AlGa8Pd6 (R-3), (0001) surface, film thickness 10.3 Å
functional: BLYP
calculated energy band gap: 0.00 eV

Co2Ru5 (R-3m), (11-20) surface, film thickness 4.0 Å
functional: r²SCAN
calculated energy band gap: 0.00 eV

AuFeSb4 (P2/m)
functional: r²SCAN
calculated energy band gap: 0.00 eV

CrGa6Ti (P4/mmm)
functional: PBEsol+DMFT
calculated energy band gap: 0.00 eV